Re4Mn (R-3m, no. 166); r²SCAN; magnetic moment per atom 0.00 Bohr magnetons per atom
YMo4N5 (P4/mmm, no. 123); r²SCAN+rVV10; magnetic moment per atom 0.00 Bohr magnetons per atom
CsNiCoF6 (Imma, no. 74); r²SCAN+U; magnetic moment per atom 0.22 Bohr magnetons per atom
VMoC (P31m, no. 157); r²SCAN; magnetic moment per atom 0.00 Bohr magnetons per atom